[DFT (r2SCAN)] Nb4ZnAlC2 [P-6m2]: a-axis lattice constant = 3.129 Å, lattice constant c = 13.76 Å
[hybrid DFT (HSE06)] Sr2CdSb2 [Cmc21]: a-axis lattice constant = 4.770 Å, cell length b = 17.95 Å, lattice constant c = 7.960 Å, mass per unit volume = 5.178 g/cm3, mean NN distance = 3.068 Å, average distance from Sb to its 2 nearest neighbors = 2.945 Å
[DFT (r2SCAN)] VOF2 (vanadyl difluoride) [P1], Sc-on-vanadium substitution (site 4 of 4), 1 in 12: a-axis lattice constant = 5.125 Å, cell length b = 5.145 Å, lattice constant c = 9.194 Å, average distance from the dopant site to its 6 nearest neighbors = 2.021 Å, atomic volume change ΔΩ/Ω_0 = 1.304 %
[DFT (r2SCAN)] CsVCl6 [F-43m], Br substituting for Cl, 1 in 24: a-axis lattice constant = 10.20 Å, average nearest-neighbor distance at the doped site = 2.439 Å, atomic volume change ΔΩ/Ω_0 = 0.563 %
[DFT (r2SCAN)] Ba2Sr3Ca4 [C2/m]: a-axis lattice constant = 18.08 Å, cell length b = 5.880 Å, lattice constant c = 9.343 Å, mass per unit volume = 2.464 g/cm3, mean NN distance = 4.058 Å, β (conventional cell) = 108.8 °
[DFT (r2SCAN)] In4Ga3As3Sb4 [P1], Zn substituting for In (site 1 of 4), 1 in 8: a-axis lattice constant = 4.297 Å, cell length b = 9.803 Å, lattice constant c = 10.66 Å, average distance from the dopant site to its 4 nearest neighbors = 2.562 Å, atomic volume change ΔΩ/Ω_0 = -1.915 %
[DFT (r2SCAN)] ordered Ge0.25Si0.75 [Pm], As-on-Ge substitution (next to 4 Si), 1 in 8: a-axis lattice constant = 6.733 Å, cell length b = 3.869 Å, lattice constant c = 12.74 Å, average distance from the dopant site to its 4 nearest neighbors = 2.441 Å, atomic volume change ΔΩ/Ω_0 = 0.010 %
[DFT (r2SCAN)] Fe2Pt5Pd5 [C2/m]: a-axis lattice constant = 11.63 Å, cell length b = 3.866 Å, lattice constant c = 8.753 Å
[DFT (r2SCAN)] La8AsSe4S3 [R-3m]: a-axis lattice constant = 8.512 Å, lattice constant c = 21.07 Å
[DFT (r2SCAN)] BaMg2AuAg [I4mm], K substituting for Ba, 1 in 5: a-axis lattice constant = 4.509 Å, lattice constant c = 12.66 Å, average distance from the dopant site to its 16 nearest neighbors = 3.700 Å, atomic volume change ΔΩ/Ω_0 = -0.459 %
[DFT (r2SCAN)] Ni2In3 [P-3m1], Cu-on-Ni substitution, 1 in 12: a-axis lattice constant = 4.383 Å, lattice constant c = 5.318 Å, average distance from the dopant site to its 11 nearest neighbors = 2.779 Å, atomic volume change ΔΩ/Ω_0 = 0.550 %
[DFT (r2SCAN)] ordered Sc0.625In0.375N [R3m], Ti-on-In substitution (site 1 of 3), 1 in 9: a-axis lattice constant = 3.220 Å, lattice constant c = 62.68 Å, average distance from the dopant site to its 6 nearest neighbors = 2.179 Å, atomic volume change ΔΩ/Ω_0 = -0.967 %
[DFT (r2SCAN)] Mo2RuNi [P4/mmm]: a-axis lattice constant = 3.788 Å, lattice constant c = 3.820 Å
[hybrid DFT (HSE06)] B-tantalum(V) oxide [C2/c], Ag-on-Ta substitution, 1 in 8: a-axis lattice constant = 12.80 Å, cell length b = 4.855 Å, lattice constant c = 5.500 Å, average distance from the dopant site to its 6 nearest neighbors = 1.986 Å, atomic volume change ΔΩ/Ω_0 = -1.201 %
[DFT (r2SCAN)] 3R-copper(I) gallium oxide, P-on-Cu substitution, 14.3% P: a-axis lattice constant = 2.955 Å, lattice constant c = 17.33 Å, average distance from the dopant site to its 2 nearest neighbors = 1.952 Å, atomic volume change ΔΩ/Ω_0 = 0.320 %
[DFT (r2SCAN)] CaBi2O4 [C2/m], Sb-on-Bi substitution, 1 in 8: a-axis lattice constant = 11.16 Å, cell length b = 3.518 Å, lattice constant c = 6.659 Å, average distance from the dopant site to its 3 nearest neighbors = 2.031 Å, atomic volume change ΔΩ/Ω_0 = -0.558 %
[DFT (r2SCAN)] CaPdAu [C2/m]: a-axis lattice constant = 9.553 Å, cell length b = 5.527 Å, lattice constant c = 5.548 Å
[DFT (r2SCAN)] rock-salt CrN [Fm-3m], Ru substituting for Cr, 1 in 16 (remark: not the ground state): a-axis lattice constant = 4.187 Å, average distance from the dopant site to its 6 nearest neighbors = 2.137 Å, atomic volume change ΔΩ/Ω_0 = 0.349 %
[DFT (r2SCAN)] Pd2AuSe3 [P-3m1], Bi-on-Au substitution, 1 in 6: a-axis lattice constant = 7.433 Å, lattice constant c = 5.099 Å, average distance from the dopant site to its 6 nearest neighbors = 2.911 Å, atomic volume change ΔΩ/Ω_0 = 1.597 %
[r2SCAN+D3(BJ)] anorpiment (diarsenic trisulfide) [P-1], Sb-on-S substitution (site 5 of 6), 1 in 24: a-axis lattice constant = 5.798 Å, cell length b = 8.791 Å, lattice constant c = 10.30 Å, average distance from the dopant site to its 2 nearest neighbors = 2.665 Å, atomic volume change ΔΩ/Ω_0 = 1.051 %
[DFT (r2SCAN)] In6N4PAs [P3m1]: a-axis lattice constant = 3.744 Å, lattice constant c = 18.76 Å
[rev-vdW-DF2] TaS2 [Cm]: a-axis lattice constant = 5.782 Å, cell length b = 3.339 Å, lattice constant c = 12.04 Å, mass per unit volume = 7.094 g/cm3, mean NN distance = 2.474 Å, average distance from S to its 3 nearest neighbors = 2.475 Å [measured: TaS2 (trigonal): density 7.16 g/cm³ (powder, x-ray diffraction)]
[DFT (PBEsol)] Zr2IrNiGe4 [Pm]: a-axis lattice constant = 5.698 Å, cell length b = 3.757 Å, lattice constant c = 6.308 Å, mass per unit volume = 8.902 g/cm3, mean NN distance = 2.500 Å, average distance from Ir to its 6 nearest neighbors = 2.491 Å
[DFT (r2SCAN)] Sr2Zn2As3 [C2/m], Hg-on-Zn substitution (site 1 of 2), 1 in 12: a-axis lattice constant = 16.33 Å, cell length b = 4.304 Å, lattice constant c = 12.00 Å, average distance from the dopant site to its 4 nearest neighbors = 2.736 Å, atomic volume change ΔΩ/Ω_0 = 0.915 %
[DFT (PBEsol)] RbMnI3 [P-1]: a-axis lattice constant = 7.423 Å, cell length b = 7.799 Å, lattice constant c = 8.374 Å
[DFT (r2SCAN)] Sc4Rh2PdZn [R-3m], Zr-on-Sc substitution (next to 1 Pd, 4 Rh and 3 Zn), 1 in 16: a-axis lattice constant = 4.611 Å, lattice constant c = 22.68 Å, average distance from the dopant site to its 8 nearest neighbors = 2.806 Å, atomic volume change ΔΩ/Ω_0 = 0.416 %
[hybrid DFT (HSE06)] Rb4AuI2Cl [P2/m]: a-axis lattice constant = 8.792 Å, cell length b = 5.060 Å, lattice constant c = 8.794 Å
[DFT (r2SCAN)] Hf4Zr2CN5 [C2/m]: a-axis lattice constant = 5.588 Å, cell length b = 9.719 Å, lattice constant c = 5.586 Å
[DFT (r2SCAN)] PdCoO2 delafossite, As-on-O substitution, 1 in 14: a-axis lattice constant = 2.862 Å, lattice constant c = 18.16 Å, average distance from the dopant site to its 4 nearest neighbors = 2.155 Å, atomic volume change ΔΩ/Ω_0 = 4.957 %
[DFT (r2SCAN)] FrNa2SbS4 [I-42m]: a-axis lattice constant = 7.378 Å, lattice constant c = 9.076 Å
[DFT (r2SCAN)] HfRu3C [Pm-3m]: a-axis lattice constant = 4.060 Å
[DFT (PBEsol)] EuMg2Sb2 [P-3m1], Y substituting for Eu, 1 in 6: a-axis lattice constant = 4.662 Å, lattice constant c = 7.427 Å, average distance from the dopant site to its 6 nearest neighbors = 3.179 Å, atomic volume change ΔΩ/Ω_0 = -1.337 %